Simulation summary

rev-vdW-DF2 gives skutterudite IrP3 (Im-3) (remark: not checked against measurements) a free energy of formation from the elements (solid Ir + black phosphorus) at 200 °C, harmonic approximation of -0.616 eV/atom, a free energy of formation from the elements (solid Ir + black phosphorus) at 300 °C, harmonic approximation of -0.609 eV/atom and a free energy of formation from the elements (solid Ir + black phosphorus) at 400 °C, harmonic approximation of -0.601 eV/atom. r2SCAN+rVV10//rev-vdW-DF2 gives V6C5 (P3112) (remark: not checked against measurements) a harmonic-level free energy change on formation from the elements at 200 °C of -0.670 eV/atom, a harmonic-level free energy change on formation from the elements at 300 °C of -0.664 eV/atom and a harmonic-level free energy change on formation from the elements at 400 °C of -0.658 eV/atom. RPBE//rev-vdW-DF2 gives red ZnP<sub>2</sub> (remark: not checked against measurements) a free energy of formation from the elements (solid Zn + black phosphorus) at 200 °C, harmonic approximation of -0.275 eV/atom, a free energy of formation from the elements (solid Zn + black phosphorus) at 300 °C, harmonic approximation of -0.270 eV/atom and a free energy of formation from the elements (solid Zn + black phosphorus) at 400 °C, harmonic approximation of -0.265 eV/atom. r2SCAN+rVV10//rev-vdW-DF2 predicts that HfI<sub>4</sub> (C2/c, #15) (remark: not checked against measurements; has imaginary modes) has a Δ<sub>f</sub>G at T = 200 °C, harmonic, referenced to Hf(s) + I2(g) at p(I2) = 1 bar of -1.032 eV/atom, a Δ<sub>f</sub>G at T = 300 °C, harmonic, referenced to Hf(s) + I2(g) at p(I2) = 1 bar of -0.971 eV/atom and a Δ<sub>f</sub>G at T = 400 °C, harmonic, referenced to Hf(s) + I2(g) at p(I2) = 1 bar of -0.912 eV/atom.